Calculated properties

1. MgInN (P4/nmm): MVS density of states within about 0.2 eV of the Fermi energy 0.505 states/eV per atom